{"compound": "RbLi3Np2S6", "space_group": "C2/m", "method": "r²SCAN+rVV10", "Np spin moment magnitude (with SOC) [μB]": 2.67}